Simulation summary

hexagonal close-packed yttrium
functional: r²SCAN
average DOS within approximately ±0.2 eV of the Fermi level: 1.809 states/eV per atom
average band velocity magnitude at E<sub>F</sub>: 2.853 10⁵ m/s

CrFeNiPt in Pmm2
functional: PBEsol
E<sub>f</sub>: -0.11 eV per atom

w-boron nitride
functional: r²SCAN
computed energy band gap: 5.72 eV
observed: BN (hexagonal, P63/mmc): band gap = 5.96 eV (quasi-direct)

Mo3Pt in Pm-3m
functional: PW91
bulk modulus K: 260 GPa

CoK<sub>2</sub>Se<sub>2</sub> in Ibam, FM state
functional: PBEsol
volume: 27.4 A^3/atom

MnO<sub>4</sub>V in Cmcm, under uniaxial strain of +1.5% in the [100] direction
functional: LDA
volume: 10.5 A^3/atom

zinc-blende cadmium(II) selenide in F-43m, under uniaxial strain of -1.5% in the [001] direction
functional: vdW-DF-C09
remark: without LO-TO splitting
top zone-centre optical mode: 180 cm-1
observed: unstrained CdSe (zincblende, F-43m): zone-centre TO phonon = 169 cm⁻¹ (300 K)

MoSSe, two-dimensional crystal
functional: PBE
remark: doubtful
electron affinity: 4.44 eV